First-principles data

| compound | symmetry | theory | site magnetic moment (max.) [μ_B] | μ_0M_s [T] | min(E_non-FM) − EFM [meV per magnetic atom] |
|---|---|---|---|---|---|
| orthorhombic Zn2FeScO5 | Pmc21 | r²SCAN+U | 3.80 | 0.00 | -168.1 |